crystal; functional; remark; result
Lu on W's site in free-standing monolayer 2H-WSe2; r²SCAN+rVV10; "a lower bound, as the guest's own compounds aren't counted; not checked against measurements"; "formation energy of the neutral defect (W-rich, Lu from hcp Lu) -0.42 eV; formation energy of the neutral defect (Se-rich, Lu from hcp Lu) -2.04 eV"
C on S's site in free-standing monolayer WS2 (2H) under 2% biaxial compression; r²SCAN+rVV10; not checked against measurements; formation energy when neutral (from graphite and α-S) 3.81 eV
an adatom of Li on free-standing monolayer 1T-HfS2; HSE06; "depends on the cell's size; not checked against measurements"; ΔH_f(q = 0) vs bcc Li -1.03 eV
cross-layer C_SeV_Se complex in suspended monolayer 2H-MoSe₂; r²SCAN+rVV10; not checked against measurements; formation energy when neutral (from graphite and solid Se) 4.82 eV